Simulation summary

crystal & space group & method & B$_0$ [GPa] \\
\hline
Ir$_4$Sc$_5$Mg & P4/mmm, #123 & PBEsol & 103 \\
Sc$_2$MgB$_6$ & P6/mmm, #191 & PBEsol & 184 \\